DFT results

* In3AlAs4 (I-42m): DFT (LDA) calculated bandgap 0.2 eV